Calculated properties

Calculations on PtTi<sub>2</sub> (space group #139) with GAM (remark: without LO-TO splitting) yield a highest Γ-point phonon frequency of 329 1/cm.
Calculations on MgCaRb<sub>2</sub>F<sub>6</sub> (space group #225) (at 3 GPa) with HISS (remark: without LO-TO splitting) yield a highest Γ-point phonon frequency of 510 1/cm.